Calculated properties

CuZnH3 (Pm-3m); RPBE; density of states within about 0.4 eV of the Fermi level 0.208 states/eV per atom; elastic constant C11 46.50 GPa; elastic constant C12 69.79 GPa; elastic constant C44 -34.19 GPa
Mg3HgF8 (P2/m); DFT-r2SCAN; lattice constant a 4.684 Å; lattice constant b 3.114 Å; lattice constant c 9.939 Å; density 4.875 g/cm³; mean distance to the nearest neighbour 2.001 Å; mean distance from Hg to its 6 nearest neighbours 2.299 Å
CdHgS2 (P3m1); GLLB-SC; computed band gap 1.04 eV
TiWC (P3m1), Mg_{Ti} center, 1 out of 9; DFT-PBEsol; substitution energy 2.66 eV
Ta3CrSe8, free-standing 2D crystal; DFT-HSE06; computed band gap 0.00 eV
CdMgCl4 (C2/m), sheet, 1 layer; PBE0; computed smallest direct gap 6.429 eV
Al5GaTe2Se4, sheet; DFT-PBEsol; mean electron mass 0.46 m_e
Zn3CdTeSe3 (R3m); optB88-vdW; computed band gap 0.73 eV